Formula  Space group  System  Functional  Remark  net magnetic moment μ [Bohr magnetons per atom]
tetragonal CoMoTi$_{2}$  P4/mmm  -  PBEsol  -  0.08
tetragonal FeNiPtV  P4/mmm  2/2 superlattice  PBEsol  doubtful  0.22
hexagonal Br$_{6}$CdCs$_{2}$Mn  P$\bar{6}$m2  2/2 superlattice  HSE06  not the ground state  0.50
tetragonal MnNi$_{3}$Pt$_{4}$  I4/mmm  -  r2SCAN  -  0.96